First-principles data

Within HSE06 hybrid DFT, K2NiS2 in Immm is found to have a calculated smallest direct gap of 3.05 eV and a calculated band gap in the presence of spin-orbit coupling of 2.59 eV.
Within GW (G0W0 from r2SCAN), orthorhombic Sr4CoTaO8 in Cmmm is found to have a calculated smallest direct gap of 3.05 eV, a QP weight at the VBM of 0.70, a quasiparticle renormalization factor Z at the CBM of 0.71, a calculated band gap in the presence of spin-orbit coupling of 3.03 eV and a calculated direct band gap with SOC of 3.03 eV.
Within GW (G0W0 from r2SCAN), rhombohedral Zn4TeSe3 in R3m is found to have a calculated smallest direct gap of 1.82 eV, a QP weight at the VBM of 0.79, a quasiparticle renormalization factor Z at the CBM of 0.81, a calculated band gap in the presence of spin-orbit coupling of 1.55 eV and a calculated direct band gap with SOC of 1.55 eV.
rhombohedral ZrSnO3 in R-3 was studied in HSE06 hybrid DFT, where its calculated smallest direct gap equals 3.80 eV, its calculated band gap in the presence of spin-orbit coupling equals 2.92 eV and its calculated direct band gap with SOC equals 3.71 eV.
Within HSE06 hybrid DFT, Ba2SbAs in Cm is found to have a calculated smallest direct gap of 0.38 eV, a calculated band gap in the presence of spin-orbit coupling of 0.26 eV and a calculated direct band gap with SOC of 0.36 eV.
Within GW (G0W0 from r2SCAN), rhombohedral MgHfN2 in R-3m is found to have a calculated smallest direct gap of 3.60 eV, a QP weight at the VBM of 0.77, a quasiparticle renormalization factor Z at the CBM of 0.81, a calculated band gap in the presence of spin-orbit coupling of 2.33 eV and a calculated direct band gap with SOC of 3.52 eV.
monoclinic InSe2 in C2/m was studied in HSE06 hybrid DFT, where its calculated smallest direct gap equals 1.20 eV and its calculated band gap in the presence of spin-orbit coupling equals 0.87 eV.
Within HSE06 hybrid DFT, Tl2PaF7 in C2/c is found to have a calculated smallest direct gap of 4.47 eV, a calculated band gap in the presence of spin-orbit coupling of 4.29 eV and a calculated direct band gap with SOC of 4.33 eV.
Within r2SCAN+U, monoclinic In2UBr4Cl2 in C2/m is found to have a calculated smallest direct gap of 1.77 eV and a calculated band gap in the presence of spin-orbit coupling of 1.45 eV.
triclinic C26H14Cl2N2O4 in P-1 was studied in HSE06 hybrid DFT, where its calculated smallest direct gap equals 1.78 eV and its calculated band gap in the presence of spin-orbit coupling equals 1.70 eV.
trigonal NaTlOsF6 in P312 was studied in HSE06 hybrid DFT, where its calculated smallest direct gap equals 2.29 eV.
tetragonal BeCdSn2P4 in I-4 was studied in HSE06 hybrid DFT, where its calculated smallest direct gap equals 1.59 eV, its calculated band gap in the presence of spin-orbit coupling equals 1.55 eV and its calculated direct band gap with SOC equals 1.55 eV.